First-principles data

crystal  case  functional  remark  result
fluorinated α-Al2O3(0001), with 15.3 F per nm²  ligand transfer F* + Al(CH3)3 → CH3* + AlF(CH3)2, which hands CH3 to a top Al atom (originally bonded to 3 O and 3 F; already with 2 CH3 in place of as many F), 1.37 nm² cell  r2SCAN+rVV10  a surface atom is also pulled from its site; other bonds change too  zero-point correction to the reaction energy (from the separated reactants to the separated products) -0.01 eV
(100) face of ZnCl2 in the δ phase  ligand transfer Cl* + Hacac → acac* + HCl, which hands acac to a top Zn atom (originally bonded to 4 Cl), 1.82 nm² surface cell  r2SCAN+rVV10  the product has a lower form  zero-point correction to the reaction energy (from the separated reactants to the separated products) -0.15 eV
Ge(110) capped by a monolayer of H, one on each topmost Ge  etch step (*Ge)(*GeH)2GeF + F(g) → (*GeH)2GeF2 + *Ge• (F• breaking the Ge-Ge back bond), 1.36 nm² surface cell  r2SCAN+rVV10  -  zero-point correction to the reaction energy (from the separated reactants to the product) 0.05 eV